Relaxed structures from a DFT study of the aqueous cleavage of the Ge-Ge bond of Ge(GeH3)3-GeH3 (a cluster model of germanium) by HF with H3O⁺; 3 further explicit waters, its parts already together

They can include metastable forms and fragments. Learned potentials proposed many of the starting structures.

The reactants' complex (1 F, 5 Ge, 22 H and 4 O atoms, charge +1, singlet), relaxed in B3LYP-D4 in a continuum of water:
32
pbc="F F F"
Ge -0.643 -1.201 -2.594
Ge 0.973 -1.526 -0.792
Ge -0.097 -1.291 1.39
Ge 1.875 -3.788 -0.957
Ge 2.809 0.073 -0.992
F -0.777 2.924 2.988
O -0.359 2.275 -0.868
O 0.971 2.694 1.126
O -2.587 0.96 -0.115
O -2.604 1.485 2.532
H -2.075 -1.513 -2.101
H -0.334 -2.133 -3.786
H -0.625 0.253 -3.114
H 0.517 -2.294 2.393
H -1.611 -1.579 1.296
H 0.093 0.125 1.965
H 0.757 -4.845 -0.814
H 2.918 -4.046 0.153
H 2.564 -4.006 -2.322
H 3.231 0.59 0.402
H 4.046 -0.566 -1.66
H 2.388 1.294 -1.84
H -1.597 2.264 2.787
H 0.322 2.781 1.89
H 0.13 1.74 -1.515
H -1.174 1.753 -0.632
H 1.533 1.92 1.316
H 0.373 2.472 0.199
H -2.544 0.006 -0.302
H -3.376 1.276 -0.584
H -2.476 0.638 2.991
H -2.622 1.264 1.561

The products' complex (1 F, 5 Ge, 22 H and 4 O atoms, charge +1, singlet), relaxed in B3LYP-D4 in a continuum of water:
32
pbc="F F F"
Ge -2.489 1.339 2.53
Ge -0.647 0.737 1.032
Ge 0.629 2.57 0.022
Ge -1.052 -1.24 -0.362
Ge -3.341 2.721 -1.243
F 0.605 0.072 2.264
O 2.017 -2.897 -1.947
O 2.725 -0.995 1.227
O 2.268 -3.45 0.746
O 2.847 -0.369 -1.227
H -2.503 0.344 3.707
H -3.819 1.246 1.762
H -2.304 2.77 3.068
H -0.191 3.871 0.053
H 0.978 2.224 -1.439
H 1.93 2.757 0.826
H -0.345 -1.097 -1.722
H -0.512 -2.479 0.376
H -2.566 -1.404 -0.593
H -4.739 2.079 -1.241
H -2.279 1.609 -1.155
H -3.128 3.509 -2.548
H -3.194 3.66 -0.037
H 2.548 -1.226 -1.617
H 2.504 -3.419 -2.605
H 1.096 -2.885 -2.257
H 2.525 -2.008 1.12
H 1.929 -0.578 1.663
H 1.402 -3.724 1.089
H 2.148 -3.384 -0.233
H 2.19 0.289 -1.508
H 2.769 -0.643 0.25

An intermediate (1 F, 5 Ge, 22 H and 4 O atoms, charge +1, singlet), relaxed in B3LYP-D4 in a continuum of water:
32
pbc="F F F"
Ge 0.199 0.198 3.467
Ge 1.467 -0.815 1.631
Ge 0.592 -2.818 0.52
Ge 3.901 -0.55 1.701
Ge 1.274 0.954 -1.035
F -1.547 2.004 0.463
O -2.102 -1.395 -1.87
O -1.748 2.958 -2.1
O -2.342 -0.253 0.51
O -2.155 0.7 -3.608
H 0.716 -0.45 4.763
H -1.299 -0.092 3.285
H 0.468 1.711 3.476
H 0.745 -2.64 -1
H -0.886 -3.003 0.897
H 1.429 -4.013 1.009
H 4.392 -1.356 2.915
H 4.515 -1.102 0.405
H 4.243 0.939 1.872
H 1.279 2.458 -0.773
H 2.627 0.352 -1.409
H 0.075 0.381 -1.774
H 1.001 0.411 0.5
H -2.108 -0.651 -2.528
H -1.225 -1.8 -1.952
H -0.891 3.351 -2.326
H -1.647 2.655 -1.172
H -2.027 1.532 -3.087
H -1.872 1.019 0.488
H -2.221 -0.706 -0.379
H -1.838 -0.779 1.152
H -3.015 0.803 -4.044
